Simulation summary

formula; space group; theory; remark; E_f [eV per atom]
SnThTl2S4; P2/m, monoclinic; SevenNet-0 (machine-learned potential); -; -0.99
AlRhZrSr; F-43m, cubic; HSE; -; -0.19
Ga6N2PAs3; P3m1; r2SCAN+SOC; doubtful: it includes the strain energy of another functional's geometry; -0.24
Ca6SeTeS4; C2, monoclinic; r²SCAN; -; -2.32